First-principles data

| compound | symmetry | theory | remark | formation energy per atom [eV atom⁻¹] |
|---|---|---|---|---|
| orthorhombic ordered TaSi$_{1.5}$Ge$_{0.5}$ | Amm2 | DFT (LDA) | doubtful: it includes the strain energy of another functional's geometry | -0.41 |
| W3Mo5 | Pmm2 | DFT-HSE06 | - | 0.00 |
| triclinic Sc$_7$Ga$_5$Ge$_6$O$_{30}$ | P1 | DFT-r2SCAN | - | -2.61 |
| tetragonal barium aluminum sulfide | P4/nbm | DFT-HSE06 | - | -1.65 |
| tetragonal ordered In$_{0.2}$Ga$_{0.8}$As | I-4m2 | DFT-HSE06 | - | -0.43 |
| monoclinic SrLaF$_5$ | C2/c | DFT-PBEsol | - | -4.04 |
| orthorhombic RuSn$_4$ | Ccce | optB86b-vdW | doubtful: it includes the strain energy of another functional's geometry | -0.09 |
| Ti3Ni2Si4 | C2/m | DFT-PBEsol | - | -0.78 |
| monoclinic Pb$_3$Sn$_2$S$_2$Te$_3$ | Cm | rev-vdW-DF2 | doubtful: it includes the strain energy of another functional's geometry | -0.45 |
| rhombohedral LaGe$_3$ | R-3m | PBEsol+D3(BJ) | - | -0.64 |
| SrHgO2 | R-3m | DFT-r2SCAN | - | -1.85 |
| Pb2SnSTe2 | P3m1 | DFT-HSE06 | - | -0.41 |
| monoclinic BaZrWN$_4$ | P2$_1$/m | DFT-HSE06 | - | -0.97 |
| tetragonal Nb$_4$CoAs | P4/mcc | WC | doubtful: it includes the strain energy of another functional's geometry | -0.33 |
| AuTlS2 | P4/mbm | DFT-r2SCAN | - | -0.27 |
| MnGa3 | P42/mnm | DFT-r2SCAN | doubtful: it includes the strain energy of another functional's geometry | -0.11 |